PBEsol gives Al₇As₆P in R3 an average electron effective mass of 0.31 mₑ.
PBE gives HfN₃NbZr in P2₁/m a calculated band-gap energy of 0.00 eV.